DFT results

## Al₂O₃ (No. 60), Ni(Al) defect, substitution level 1/16
r2SCAN+rVV10 results
net μ_spin per cell: 1 μ_B
largest atomic spin magnetic moment: 0.862 μ_B

## ordered AlP₀.₂₅As₀.₇₅ (No. 31), Vac(As)⁰ defect (site 3 of 3), 32-atom simulation cell, with respect to the elemental phases
HSE results
remark: doubtful: it includes the strain energy of another functional's geometry
energy of formation: 4.50 eV

## Ag₆Cu (No. 148), (10-11) facet, 14.2-Å-thick slab
EAM (force field) results
surface formation energy: 1.17 J/m^2

## Ge2Si3C3 (Amm2), neutral Si vacancy (3-fold site), 32-atom cell, from the pure elements
r²SCAN results
remark: doubtful: it includes the strain energy of another functional's geometry
energy of formation: -0.55 eV